DFT results

Crystal  Space group  System  Theory  Remark  Result
Zn3CdS3Te  No. 8  S-site P (P_S) (site 3 of 3), site fraction 1/12  r2SCAN meta-GGA  -  calculated maximum gap around the Fermi energy 0.760 eV; calculated E_LUMO − E_HOMO 0.000 eV
Cd2RaAs2 (11-20)  No. 164  6.8 Å thick layer  r2SCAN meta-GGA  -  E_vac − E_VBM 3.78 eV
Al2AuTi3 (010)  No. 65  17.6 Å thick layer  SevenNet-l3i5 (machine-learned potential)  -  surface energy σ 1.43 J m⁻²
double perovskite strontium aluminum tantalate  -  Ta-site Te (Te_Ta), site fraction 1/4  MS1  doubtful: it includes the strain energy of another functional's geometry  substitutional energy 8.07 eV